Simulation summary

Formula; Symmetry; Functional; Remark; Enthalpy of formation [eV atom⁻¹]
Al3NP2; No. 115; PET-MAD-S 1.6 (machine-learned potential); -; -0.78
CsK3Au2Bi2; No. 6; MACE-MPA-0 (machine-learned potential); doubtful: it relaxed to a cell whose proportions differ from the given one's by over 8%; -0.44
Pb5Si2C; No. 35; LDA; doubtful: it includes the strain energy of another functional's geometry; 0.52
Pb3CdTe4; No. 47; AM05; -; -0.33
Zn2GeSiP4; No. 82; PET-OMAD-S+D3(BJ) (machine-learned potential); -; -0.23
Ta2Ru2VN5; No. 187; PBEsol; -; -0.46
Ga3AlPBiAs2; Pm; WC; doubtful: it includes the strain energy of another functional's geometry; -0.23
Ba2Bi2O2Se3; C2/m; LDA; -; -1.72
Cd6S5Se; No. 21; PET-OMat-S+D3(BJ) (machine-learned potential); -; -0.66
Cu2Al3; No. 139; HSE06; -; -0.11
LaIn2Al2; I4/mmm; HSE06; doubtful: it includes the strain energy of another functional's geometry; -0.31
NiIn4; No. 221; r2SCAN; -; -0.02
LuNbS4; C2/c; PBEsol; -; -1.32
Na3CdH5; No. 140; MACE-MPA-0 (machine-learned potential); -; -0.12
AgTaO3; No. 148; HSE06; doubtful: it includes the strain energy of another functional's geometry; -2.12
KNaCdSe2; I-4m2; r2SCAN; -; -1.09